Calculated properties

| Formula | Space group | Method | Density ρ [g/cm3] | Energy above the lowest-energy combination of other phases [meV per atom] |
|---|---|---|---|---|
| SnGe2O5 | P-3, no. 147 | r2SCAN+rVV10 | 5.67 | 37 |